Computed values

[rigid-ion Morse (force field)] tetragonal Sr4MgO5 (strontium magnesium oxide) (I4/m): elastic constant C44 = 33.05 GPa, Poisson's ratio (Hill average) = 0.264, longitudinal speed of sound in a polycrystal = 5.448 km/s, transverse speed of sound in a polycrystal = 3.087 km/s, elastic Debye temperature = 409.2 K
[GFN1-xTB (tight binding)] trigonal Ge4SiC (P3m1), -1% biaxial strain in the (0001) plane: volume = 19.3 Å³ per atom
[vdW-DF3-opt1] tetragonal Pt6CuSb (platinum copper antimonide) (P4/mmm), P4/mmm order with 33% unlike pairs (remark: doubtful: it includes the strain energy of another functional's geometry): energy relative to the Fm-3m order = -10.69 meV/atom
[r2SCAN+rVV10] tetragonal Nb-Ru-Co-Al compound NbRu5CoAl5 (I-4m2): energy of formation = -0.69 eV per atom